Simulation summary

Sn at the In position in La4AuAg2In (R-3m) (1 in 4) was studied in PBEsol, where its N(E) within ~0.4 eV of EF equals 0.933 states/eV per atom.
Ag substituting for Ni in Fe2Co3Pt2Ni (C2) (1 in 4) was studied in HSE06 (remark: doubtful: the cells may be in different spin or electronic states, so their differences needn't come from the stated change), where its N(E) within ~0.4 eV of EF equals 0.348 states/eV per atom, its near-EF spin polarization equals -48.10 %, its net μ_spin per cell equals 53.86 Bohr magnetons and its largest on-site spin moment equals 3.403 Bohr magnetons.